First-principles data

Compound  Method  Remark  Electron barrier height [eV]  Hole barrier height [eV]
cubic ZnTe(100) with a hexagonal VP(10-10) overlayer  r2SCAN+rVV10 with HSE06 band edges  this method failed a lab check: a barrier's change between two metals on one substrate  1.36  0.673